DFT results

Compound; Space group; Case; Functional; Remark; Result
AlAs; F-43m; glide on (111) with slip vector 1/2[1-10], in the glide set; LDA on r²SCAN geometries; not checked against measurements; γ_usf with in-plane atomic positions held fixed and relaxation along the plane normal 3757 mJ/m²
GaSb; F-43m; glide on (111) with slip vector 1/6[11-2], in the glide set; LDA on r²SCAN geometries; not checked against measurements; "γ_usf with in-plane atomic positions held fixed and relaxation along the plane normal 1111 mJ/m²; γ-surface energy at the full slip vector, atoms relaxed only perpendicular to the slip plane 51.1 mJ/m²"
Os; P63/mmc; glide on (0001) with slip vector 1/3[1-100], under 2% tensile biaxial strain in the plane; r2SCAN meta-GGA; not checked against measurements; "γ_usf with in-plane atomic positions held fixed and relaxation along the plane normal 1403 mJ/m²; u_max/u_slip on the γ-line, with relaxation only perpendicular to the slip plane 0.56; theoretical shear strength from the maximum slope of the γ-surface slip path, with relaxation only perpendicular to the slip plane 25.30 GPa; γ-surface energy at the full slip vector, atoms relaxed only perpendicular to the slip plane 912 mJ/m²"
HfN; Fm-3m; glide on (110) with slip vector 1/2[1-10], under 2% tensile biaxial strain in the plane; PBEsol on r²SCAN geometries; not checked against measurements; γ_usf with in-plane atomic positions held fixed and relaxation along the plane normal 1401 mJ/m²
MoP; P-6m2; glide on (01-11) with slip vector 1/3[2-1-10]; PBEsol on r²SCAN geometries; not checked against measurements; γ_usf with in-plane atomic positions held fixed and relaxation along the plane normal 2134 mJ/m²
PdGe; Pnma; glide by [010] on the (101) slip plane, between atomic planes 1.60 Å apart, axes b < a < c; RPBE on r²SCAN geometries; not checked against measurements; γ_usf with in-plane atomic positions held fixed and relaxation along the plane normal 745 mJ/m²
Pt; Fm-3m; slip by 1/2[1-10] on (111); RPBE on r²SCAN geometries; not checked against measurements; unstable stacking-fault energy, also relaxed sideways 282 mJ/m²
Zn; P63/mmc; slip by 1/3[-12-10] on (10-11); r2SCAN meta-GGA; not checked against measurements; "γ_usf with in-plane atomic positions held fixed and relaxation along the plane normal 598 mJ/m²; u_max/u_slip on the γ-line, with relaxation only perpendicular to the slip plane 0.5; theoretical shear strength from the maximum slope of the γ-surface slip path, with relaxation only perpendicular to the slip plane 7.86 GPa"